DFT-r2SCAN predicts that Ag4In4Se3S5 (P1) has a mean electron mass of 0.11 m_e.
r2SCAN+D3(BJ)-ATM gives the (112̄0) H1 S1 Sc1 surface (No. 187) (6.9-Å-thick slab) an ionization energy of 5.52 eV.
DFT-HSE06 predicts that half-Heusler TiNiSb has a density of states within about 0.4 eV of the Fermi level of 0.640 states/eV per atom.
r2SCAN+D3(BJ)-ATM gives the (110) surface of Mg2Y3In (P4/mmm) (8.0 Å film) a work function of 3.75 eV.
DFT-HSE06 gives the (100) D023 MgAg₃ surface (No. 139) (10.2-Å-thick slab) (remark: doubtful: it includes the strain energy of another functional's geometry) a surface energy of 0.95 J/m2.
DFT-HSE06 gives the (112̄0) Hg1 O2 Sr1 surface (No. 166) (11.5-Å-thick slab) a calculated smallest direct gap of 3.791 eV.
DFT-r2SCAN predicts that Ti on the Hf site (Ti_Hf) in ordered Hf₀.₂₅Zr₀.₇₅N (No. 187) (site fraction 1/4) has a density of states within about 0.4 eV of the Fermi level of 0.270 states/eV per atom.
SevenNet-0 (machine-learned potential) predicts that the (101̄0) Mg3 Pt1 Ru2 Sn3 surface (No. 189) (19.4-Å-thick slab) has a surface energy of 0.88 J/m2.